Simulation summary

B2GP-PLYP-D3(BJ)//ωB97X-D3(BJ) predicts that the gas-phase dissociation mmp → Me2CO + CH2OMe (parent molecule: 1-methoxy-2-methyl-2-propoxyl radical) (remark: not checked against measurements) has a 0 K bond dissociation energy of -0.16 eV.
GGA-PBEsol predicts that rutile TiO2 with 2 Al for Ti and 1 O vacancy in 8 formula units (lowest arrangement found, (110) film clamped to the lattice of RuO2, space group Cm, the ideal rutile cell's axes a ≤ b) (remark: not checked against measurements) has a unit-cell edge length a of 4.471 Å, a b lattice parameter of 4.471 Å, a unit-cell edge length c of 3.094 Å, a V/f.u. of 30.90 Å³ and a maximum deviation of the cell angles from 90° of 2.0 deg.